r²SCAN+rVV10 run on Si2O3S (space group C2/m) finished: G = 8 GPa, E-modulus = 22 GPa
r2SCAN run on triclinic BaSr3Be4F16 (space group P1) finished: G = 29 GPa, E-modulus = 75 GPa
r2SCAN run on K2Sc12Ge3PS11 (space group C2) finished: G = 39 GPa, E-modulus = 96 GPa
r²SCAN+rVV10 run on monoclinic HfS3 (space group P2_1/m) finished: G = 28 GPa, E-modulus = 70 GPa
r²SCAN+rVV10 run on MgB2C2 (space group Cmce) finished: G = 113 GPa, E-modulus = 276 GPa
r2SCAN run on orthorhombic Zr2Fe2GeSi (space group Pmma) finished: G = 81 GPa, E-modulus = 204 GPa
r2SCAN run on Cs2BaSiO4 (space group C2/m) finished: G = 16 GPa, E-modulus = 43 GPa
r2SCAN run on orthorhombic NdNi4Si (space group Cmmm) finished: G = 68 GPa, E-modulus = 178 GPa
r2SCAN run on triclinic HfTi3GeSi7 (space group P-1) finished: G = 115 GPa, E-modulus = 272 GPa
r2SCAN run on tetragonal GaTi2GeTe2 (space group P-4m2) finished: G = 62 GPa, E-modulus = 149 GPa
r2SCAN run on monoclinic HgPtS2 (space group P2_1/c) finished: G = 23 GPa, E-modulus = 61 GPa
PBEsol run on hexagonal Sc3SnB5 (space group P-6m2) finished: G = 121 GPa, E-modulus = 286 GPa